Calculated properties

monoclinic yttrium oxide (Y4O) [No. 15] by r²SCAN+rVV10 → sliding barrier ΔE_slide 26.67 meV/Å^2, sliding barrier ΔE_slide (larger value if there are two inequivalent gaps) 26.67 meV/Å^2